Relaxed structures from a DFT study of the aqueous cleavage of the Si-Br bond of Si(SiH3)3-Br (a cluster model of silicon after a halogen's etch) by H3PO4; 3 further explicit waters

They can include metastable forms and fragments. Learned potentials proposed many of the starting structures.

The reactants' complex (1 Br, 18 H, 7 O, 1 P and 4 Si atoms, singlet), relaxed in B3LYP-D4 in a continuum of water:
31
pbc="F F F"
Si -0.952 2.537 1.27
Si -1.769 0.731 2.531
Si -3.678 -0.27 1.611
Si -0.21 -0.723 3.504
Br -2.608 1.907 4.41
O -0.488 -0.298 -1.761
P 0.118 -0.746 -0.38
O -0.937 -0.832 0.657
O 0.784 -2.163 -0.567
O 1.26 0.257 -0.004
O 1.378 -0.167 -3.609
O 2.712 -2.244 -2.399
O 2.195 1.78 -1.844
H -0.925 2.247 -0.184
H -1.854 3.698 1.495
H 0.413 2.917 1.719
H -3.791 0.056 0.166
H -4.906 0.223 2.29
H -3.625 -1.746 1.772
H -0.688 -2.125 3.401
H 1.117 -0.611 2.851
H -0.038 -0.405 4.948
H 0.16 -0.243 -2.533
H 1.615 0.889 -0.73
H 1.534 -2.212 -1.232
H 1.931 -0.947 -3.366
H 1.193 -0.233 -4.558
H 2.81 -3.11 -2.829
H 3.596 -2.023 -2.062
H 1.689 2.604 -1.925
H 1.965 1.25 -2.642

The products' complex (1 Br, 18 H, 7 O, 1 P and 4 Si atoms, singlet), relaxed in B3LYP-D4 in a continuum of water:
31
pbc="F F F"
Si 4.057 -1.613 1.313
Si 2.373 -0.044 0.86
Si 1.935 1.355 2.699
Si 2.808 1.203 -1.087
Br -4.632 0.284 -2.159
O -0.988 0.521 0.755
P -0.436 -0.703 0.001
O -1.268 -1.973 0.236
O -0.268 -0.411 -1.502
O 0.964 -0.995 0.593
O -3.411 1.085 0.765
O -3.109 -2.514 -1.355
O -1.582 1.37 -2.625
H 4.224 -2.529 0.156
H 5.327 -0.881 1.553
H 3.707 -2.405 2.521
H 1.234 0.579 3.755
H 1.099 2.516 2.305
H 3.231 1.85 3.232
H 1.706 2.162 -1.35
H 4.066 1.96 -0.856
H 2.982 0.311 -2.262
H -3.882 0.573 1.444
H -3.609 -1.696 -1.601
H -0.825 0.372 -1.955
H -2.025 0.736 0.744
H -3.837 0.838 -0.094
H -2.058 -2.196 -0.435
H -3.763 -3.107 -0.95
H -1.485 2.226 -2.175
H -2.536 1.125 -2.524

An intermediate (1 Br, 18 H, 7 O, 1 P and 4 Si atoms, singlet), relaxed in B3LYP-D4 in a continuum of water:
31
pbc="F F F"
Si -4.079 -0.563 -1.279
Si -1.909 0.261 -1.554
Si -0.487 -0.925 -2.986
Si -1.62 2.579 -1.419
Br -3.01 1.042 -4.096
O 0.576 -1.633 1.047
P 0.089 -0.182 0.775
O 1.103 0.573 -0.114
O -0.138 0.567 2.119
O -1.255 -0.242 0.072
O 1.847 0.496 3.804
O 3.517 -0.06 0.114
O 2.828 -1.596 2.3
H -4.216 -1.21 0.059
H -4.401 -1.587 -2.305
H -5.082 0.53 -1.35
H 0.477 -1.738 -2.188
H -1.242 -1.865 -3.851
H 0.309 -0.006 -3.838
H -2.914 3.299 -1.525
H -0.696 3.074 -2.471
H -1.023 2.936 -0.098
H 1.567 0.369 4.726
H 2.123 0.313 -0.051
H 0.63 0.572 2.786
H 2.391 1.301 3.807
H 1.462 -1.72 1.552
H 3.489 -0.691 0.872
H 3.834 -0.575 -0.646
H 2.632 -0.936 3.005
H 3.199 -2.38 2.734
